Simulation summary

* Ni2Si (space group Pnma), Ar trapped at a vacancy of Si: PBEsol on rescaled r2SCAN geometries (remark: not checked against measurements; the whole cell distorts with the interstitial, so it may depend much on the cell's size; the small cell strains the interstitial, raising its energy) log10 of the vacancy concentration per host atom required to trap 50% of the Ar at 100 °C -69.2, log10 of the vacancy concentration per host atom required to trap 50% of the Ar at 400 °C -38.5, log10 of the vacancy concentration per host atom required to trap 50% of the Ar at 800 °C -24.2
* TiSi (space group Pnma, no. 62), V_Ti–Ar complex: r2SCAN+rVV10 on rescaled r2SCAN geometries (remark: not checked against measurements; the small cell strains the interstitial, raising its energy) log10 of the vacancy concentration per host atom required to trap 50% of the Ar at 100 °C -62.5, log10 of the vacancy concentration per host atom required to trap 50% of the Ar at 400 °C -34.9, log10 of the vacancy concentration per host atom required to trap 50% of the Ar at 800 °C -22.1
* ScAl (space group Pm-3m, no. 221), V_Al–Ar complex: r2SCAN+rVV10 on rescaled r2SCAN geometries (remark: not checked against measurements) log10 of the vacancy concentration per host atom required to trap 50% of the Ar at 100 °C -46.6, log10 of the vacancy concentration per host atom required to trap 50% of the Ar at 400 °C -26.4, log10 of the vacancy concentration per host atom required to trap 50% of the Ar at 800 °C -17.0
* IrO2 (space group P42/mnm, no. 136), V_Ir–Ar complex: RPBE on rescaled r2SCAN geometries (remark: not checked against measurements) log10 of the vacancy concentration per host atom required to trap 50% of the Ar at 100 °C -57.1, log10 of the vacancy concentration per host atom required to trap 50% of the Ar at 400 °C -32.0, log10 of the vacancy concentration per host atom required to trap 50% of the Ar at 800 °C -20.3
* TaN (space group P-62m, no. 189), V_N–Ar complex: RPBE on rescaled r2SCAN geometries (remark: not checked against measurements; the small cell strains the interstitial, raising its energy) log10 of the vacancy concentration per host atom required to trap 50% of the Ar at 100 °C -26.0, log10 of the vacancy concentration per host atom required to trap 50% of the Ar at 400 °C -14.7, log10 of the vacancy concentration per host atom required to trap 50% of the Ar at 800 °C -9.5